crystal, symmetry, method, result, lab value
In₇GaAl₂₄P₃₂, P4̄3m, r2SCANh, cell volume per atom 21.5 Å³ per atom, -
stillwellite-type LBGO, P3₁, "PBEsol, at the ground state's structure", estimated depth of the Ce³⁺ 5d level below the conduction band edge -0.26 eV, -
zinc-blende ZnS, -, DFT (r2SCAN), crystallographic density D_x 4.14 g/cm^3; energy relative to competing phases -599 meV atom⁻¹; cohesive energy of the solid 3.19 eV/atom, "density 4.087 g/cm³ (cubic, 298 K), cohesive energy 609 kJ/mol (zinc blende)"
Sc₃SeS₂, Immm, "r2SCAN+rVV10, harmonic", "lowest Γ-point optical phonon frequency (r2SCAN, negative if imaginary) 68 1/cm; highest optical phonon frequency at the Gamma point calculated with r2SCAN without LO/TO splitting 333 1/cm; lowest cell-doubling phonon frequency (r2SCAN, negative if imaginary) -49 1/cm; largest-magnitude imaginary frequency in the r2SCAN phonon spectrum (shown as negative, 0 if none) -49 1/cm; phonon cutoff frequency from r2SCAN 334 1/cm", -